Simulation summary

Q: What does RPBE ΔSCF on r2SCAN+rVV10 geometries give for a C atom (bonded to O and 2 C) of intact adsorbed phenol on pristine RuAl(110) (coverage 1.00 per nm²) (remark: its lab check passed, but had no case like this)?
A: The core-level C 1s binding energy (from the Fermi level, calibrated to one measured line) is 285.74 eV.

Task: estimate the transition-state theory with Eckart tunneling on CCSD(T)//ωB97X-D3(BJ) result for the gas-phase protolysis Ti(CH3O)Cl3 + CH3OH → Ti(CH3O)2Cl2 + HCl (remark: the same calculation in ωB97M-V missed its lab check on rates; its basis overbinds saddles with such heavy atoms, so the barrier is probably too low).
Answer: log10 of the rate constant in cm³ molecule⁻¹ s⁻¹ (100 °C, high-pressure limit) -17.0, log10 of the rate constant in cm³ molecule⁻¹ s⁻¹ (200 °C, high-pressure limit) -16.4, log10 of the rate constant in cm³ molecule⁻¹ s⁻¹ (300 °C, high-pressure limit) -16.0 and log10 of the rate constant in cm³ molecule⁻¹ s⁻¹ (400 °C, high-pressure limit) -15.7

Q: What does r2SCAN+rVV10//rev-vdW-DF2 give for the reaction Ru(Me-amd)2(CO)2* → Ru(Me-amd)2(CO)* + CO* on Ru(10-15) precovered with 5.9 Si per nm² (1.69 nm² cell, Me-amd: N,N'-dimethylacetamidinate) (remark: the same calculation in rev-vdW-DF2 missed its lab check on clean surfaces' barriers; no saddle, as the path falls straight to the products)?
A: The energy of the proposed path's top relative to the gas-phase reactant is -3.13 eV.

Task: estimate the rev-vdW-DF2 result for the MoO2Br2 adsorbate on the silicon-terminated (110) face of Mo3Si already covered by 20.7 additional silicon atoms per square nanometer (1.35 nm² cell) (remark: the surface itself rearranges; the layer rearranges into a lower form than its reference; an adsorbed state may be short-lived; the layer is metastable).
Answer: shortest bond from adsorbate Mo to surface Si 2.58 Å, shortest bond from adsorbate Br to surface Si 2.34 Å, shortest bond from adsorbate O to surface Si 1.65 Å, longest Mo-Br bond length within the adsorbate 2.94 Å and longest Mo-O bond length within the adsorbate 1.97 Å

Q: What does PBEsol on HSE06 geometries give for Cu_i-Al_Hf in m-HfO2 (charge +1, spin 1/2, about C1 symmetry, nucleus: Hf with 7 O at 2.04 to 2.22 Å, 3.88 Å from the atom with the most spin)?
A: The net spin on the atom (in its Voronoi cell) is 0.004 electrons.

Q: What does HSE06 on r2SCAN geometries give for the recoil ejection of C from the surface of diamond(111), with one H on each top C atom (kick along the outward normal to the C atom, which has 4 C-C bonds to the surface and lies 1.59 Å below the highest atom, 0.88 nm² cell at 0 K) (remark: the same calculation in r2SCAN missed its lab check on differences between elements' cohesive energies)?
A: The frozen-atom removal energy (to take neutral C far away with every atom frozen) is 16.01 eV.

Task: estimate the PBEsol ΔSCF on r2SCAN+rVV10 geometries result for a surface O atom (bonded to H and Zn, and to Ga of the adsorbate; 0.5 Å above the adsorbate-free surface's top heavy atom) beside the adsorbed product of the step O-GaMe2* + H2O → O-GaMe(OH)* + CH4 (earlier: GaMe3 binds at O-H and loses Me as CH4) on (0001) face of wurtzite-structure ZnO after hydroxylation, carrying 5.6 OH bridges per nm² (coverage 0.92 per nm²) (remark: its lab check passed, but had no case like this; the slab has an unscreened polarization field; the slab's own field lowers the top's lines by roughly 0.2 eV against the substrate's; the product may have lower forms).
Answer: core-level O 1s binding energy (from the vacuum level of the adsorbate-free surface, calibrated to one measured line) 534.92 eV and core-level O 1s binding-energy shift (relative to the substrate's own line) 1.40 eV

Task: estimate the r2SCAN molecular dynamics result for the recoil ejection of Si from the surface of Si(111), with one H on each top Si atom, then modified (added HF: 1.7 per nm²) (kick along the outward normal to the Si atom and not to its ligands, which has 1 Si-Si, 2 Si-F and 1 Si-H bonds to the surface or its ligands and lies 0.65 Å below the highest atom, 1.15 nm² cell at 0 K) (remark: this method missed its lab check on differences between elements' cohesive energies; may be off, as the trajectory didn't conserve energy well; it passes close to another atom; from the kinematics of one elastic head-on hit from behind, so not a sputtering threshold).
Answer: minimum He ion energy to give the threshold recoil 11.6 eV, minimum Ne ion energy to give the threshold recoil 5.22 eV, minimum Ar ion energy to give the threshold recoil 5.24 eV, minimum Kr ion energy to give the threshold recoil 6.76 eV, minimum Xe ion energy to give the threshold recoil 8.75 eV and minimum electron energy to give the threshold recoil 61.4 keV